Simulation summary

Ca₃MgMo₄O₁₆ (space group C2), under +1.5% shear between [001] and [010] | HSEsol | theoretical electronic band gap: 4.14 eV
Cu₂In (space group Pnma) | PET-OMat-S (machine-learned potential) | cell volume per atom: 15.3 Å3/atom
C20H8N2S4 (space group P21) | optPBE-vdW | theoretical electronic band gap: 1.62 eV
Cu₂HgSiSSe₃ (space group Cm) | DFT (r2SCAN) | theoretical min. direct gap: 0.364 eV